Simulation summary

r2SCAN gives a H interstitial in RuAl (Pm-3m) (CsCl-type structure, 108-site supercell) (remark: not checked against measurements) a site preference energy (by which it's more stable than H off-centre on a vacant Al site, in the Ru-rich limit) of 2.38 eV and a site preference energy (by which it's more stable than H off-centre on a vacant Ru site, in the Ru-rich limit) of 1.25 eV.